DFT results

* SrNbNO2 (space group P4mm), +3% shear strain between [100] and [001]: PBEsol total energy per atom referenced to zero strain 2.661 meV/atom, shear stress 2.096 GPa
* AlB2PAs2 (space group Imm2), +3.6% uniaxial strain along [010], other dimensions held: PBEsol lowest zone-centre optic mode frequency (negative when imaginary) 143.9 1/cm
* CdScLaHg (space group F4̄3m, no. 216): r2SCAN crystal density 7.883 g/cm³, average nearest-neighbour interatomic distance 3.239 Å, unit-cell edge length a 7.481 Å, average nearest-neighbor distance at the 8-coordinate Hg site 3.239 Å
* AlGaBaSe₄ (space group P4/nbm, no. 125), +0.75% biaxial strain in the (001) plane: MACE-MPA-0 (machine-learned potential) lowest zone-centre optic mode frequency (negative when imaginary) 35.24 1/cm
* SnPd₂Li (space group Fm3̄m, no. 225): PBEsol lowest zone-centre optic mode frequency (negative when imaginary) 119.9 1/cm
* Al₂AgAuTi₂ (space group P6̄m2, no. 187): r2SCAN c-axis resistivity scaling figure of merit (ρ0λ) 5.339 10⁻¹⁶ Ω m²
* δ1-MoN, +1.2% shear strain between [11-20] and [0001]: HSE06 (remark: without LO-TO splitting) ω_max(Γ) 535 1/cm
* ZrHfO₄ (space group P2/c, no. 13): PBEsol lowest zone-centre optic mode frequency (negative when imaginary) 110.5 1/cm, Tr(κL)/3 at 300 K 10.64 W/(m K), Tr(κL)/3 at 300 K with zero isotopic mass variance 10.69 W/(m K)
* SrCd2O3 (space group Immm): PBEsol lowest zone-centre optic mode frequency (negative when imaginary) -130.4 1/cm
* AuVZr (space group P4/nmm, no. 129), at 2.5 GPa: LDA density of states N(E) averaged over approximately EF ± 0.2 eV 1.006 states/eV per atom
* CdMgO₂ (space group R3m, no. 160): PET-OMat-S (machine-learned potential) V/N 15 Å^3/atom
* LaAcCs₂Se₄ (space group P2/m, no. 10): HSE06 computed smallest direct gap 3.066 eV, direction-averaged hole mass mh (harmonic mean) 0.623 m0, G_VRH 17.87 GPa, Young's modulus (Voigt–Reuss–Hill average) 45.10 GPa, Poisson's ratio νH in the Hill approximation 0.262, vL (polycrystal) 3.256 km/s
* HgPbS (space group P3m1): r2SCAN (remark: doubtful: it relaxed to a cell whose proportions differ from the given one's by over 8%) V/N 29 Å^3/atom
* SnLaRbBr₆ (space group P312, no. 149): MACE-MPA-0 (machine-learned potential) E_f -1.7 eV atom⁻¹
* MgCoRuTa (space group F4̄3m, no. 216), on the lattice of TaRuCoZn: HISS density of states N(E) averaged over approximately EF ± 0.2 eV 0.123 states/eV per atom, maximum local spin moment 1.291 Bohr magnetons
* ScYNa₂Se₃S (space group Pm, no. 6): r2SCAN static dielectric constant 15